Simulation summary

crystal, space group, case, functional, remark, result
TiGaAl, I4̄m2, -, DFT (PBE), -, density of states within about 0.4 eV of the Fermi level 0.444 states/eV per atom
Ta₂Si₃C₅, R3m, "neutral Si monovacancy (site 1 of 3), 40-atom cell", DFT (PBEsol), -, density of states within about 0.4 eV of the Fermi level 0.299 states/eV per atom
TiPdGe, P31m, -, DFT (PBEsol), -, density of states within about 0.4 eV of the Fermi level 0.648 states/eV per atom
CSi₃, R3m, "In dopant on a Si site (next to 3 C), 1 in 21", revPBE, -, density of states within about 0.4 eV of the Fermi level 0.136 states/eV per atom
CaZn2Sb2, P-3m1, "Sn substituting for Sb, 1 in 12", DFT-LDA, -, density of states within about 0.4 eV of the Fermi level 0.112 states/eV per atom
MgScB₄, Pmmm, "neutral B monovacancy (site 1 of 2), 24-atom cell", DFT (PBE), -, density of states within about 0.4 eV of the Fermi level 0.291 states/eV per atom
TiTaAl6, P4/mmm, "neutral Ti vacancy, 32-atom cell", DFT-LDA, -, density of states within about 0.4 eV of the Fermi level 0.314 states/eV per atom
CaCu5-type LaNi₅, P6/mmm, -, DFT-LDA, -, density of states within about 0.4 eV of the Fermi level 1.058 states/eV per atom; spin polarisation near the Fermi level -27.92 %; largest spin moment on one atom 0.296 μB
ordered Hf₀.₅Zr₀.₅N, P4/mmm, "W dopant on a Zr site, 1 in 8", DFT (PBE), doubtful, density of states within about 0.4 eV of the Fermi level 0.321 states/eV per atom
Zr₂Pt₃S₃Se₇, P3m1, "neutral Pt monovacancy (site 1 of 3), 45-atom cell", r2SCAN+D3(BJ), -, density of states within about 0.4 eV of the Fermi level 0.312 states/eV per atom
ZrTi₂Ga₄, I4/mmm, "Hf dopant on a Zr site, 1 in 4", r2SCAN meta-GGA, -, density of states within about 0.4 eV of the Fermi level 0.607 states/eV per atom
NbWS₂Se₂, P6̄m2, -, GFN1-xTB (tight binding), doubtful: it relaxed to a cell whose proportions differ from the given one's by over 8%, density of states within about 0.4 eV of the Fermi level 0.576 states/eV per atom
fluorite-type CoSi2, Fm-3m, -, DFT-LDA, -, density of states within about 0.4 eV of the Fermi level 0.350 states/eV per atom
Si₄C₃Ge, P4̄m2, -, r2SCAN meta-GGA, -, density of states within about 0.4 eV of the Fermi level 0.151 states/eV per atom
Be5Hf, P6/mmm, -, DFT (PBE), -, density of states within about 0.4 eV of the Fermi level 0.230 states/eV per atom
MoVTe₄, P6̄m2, "Sb dopant on a Te site (next to 3 Mo), 25% Sb", DFT (PBE), -, density of states within about 0.4 eV of the Fermi level 0.699 states/eV per atom; spin polarisation near the Fermi level -10.07 %; net spin moment of the cell 0.763 μB; largest spin moment on one atom 0.775 μB
Sr₅Si₂Se, P4/mmm, "neutral Se-on-Si antisite defect, 32-atom cell", AM05, -, density of states within about 0.4 eV of the Fermi level 0.512 states/eV per atom
Nb₂CAs MAX phase, P6₃/mmc, "N dopant on a C site, 12.5% N", DFT (PBEsol), -, density of states within about 0.4 eV of the Fermi level 0.371 states/eV per atom
NbW₃Se₈, P6̄m2, "I dopant on a Se site (site 2 of 4), 1 in 24", r2SCAN meta-GGA, -, density of states within about 0.4 eV of the Fermi level 0.275 states/eV per atom
1T-TaS₂, P3̄m1, "Sc dopant on a Ta site, 25% Sc", DFT-LDA, -, density of states within about 0.4 eV of the Fermi level 0.332 states/eV per atom
Hf₅Co₄Ni, P4/mmm, -, DFT-LDA, -, density of states within about 0.4 eV of the Fermi level 0.995 states/eV per atom
Hf₂Ta₂WC₅, Imm2, -, WC, -, density of states within about 0.4 eV of the Fermi level 0.297 states/eV per atom
Co₃NiSi₈, I4/mmm, "neutral Co monovacancy (site 2 of 2), 24-atom cell", DFT (PBE), -, density of states within about 0.4 eV of the Fermi level 0.255 states/eV per atom
ordered Ge₀.₅SiSn₀.₅C, P3m1, -, RPBE, -, density of states within about 0.4 eV of the Fermi level 0.117 states/eV per atom